r²SCAN gives orthorhombic Ag1 In1 S1 Se1 (I212121) a frequency of the highest optical mode at Γ in the computed cell of 307.9 cm-1 and an enthalpy of mixing ΔH_mix from the I-42d end members AgInSe2 and AgInS2 of 2.534 meV per atom. r²SCAN predicts that rhombohedral C3 Ga4 (R-3m) (biaxial ε∥ = -0.8%, (0001) plane) has an energy difference ΔE with respect to the unstrained lattice of 2.117 meV per atom and an average in-plane normal stress (+ tensile, − compressive) of -3.491 GPa. HSE06 predicts that trigonal Ag1 Bi1 Ge1 (P3m1) (remark: doubtful: the cell's symmetry or starting geometry may have kept it from a lower structure) has an average volume per atom of 23.5 Å³ per atom. SCAN+rVV10 predicts that AuCd2GaTe4 (I-42m) has a heat of formation of -0.32 eV atom⁻¹. SevenNet-0 (machine-learned potential) predicts that KSrTi2O6 (P4/mmm) has a softest optical mode frequency at q = 0 (negative if unstable) of -142.2 cm-1. r²SCAN+D3(BJ) predicts that orthorhombic SiS2 (-1.5% uniaxial deformation along [100]) has a softest optical mode frequency at q = 0 (negative if unstable) of 84.76 cm-1. r²SCAN gives rhombohedral Al1 B1 Ga3 N5 (R3m) an average electron effective mass of 0.26 m_e. HSE06 gives triclinic Cs2 S1 Sb2 Se1 Te2 (P1) (remark: doubtful) a harmonic average of the effective mass of holes over crystal directions of 1.737 m_e.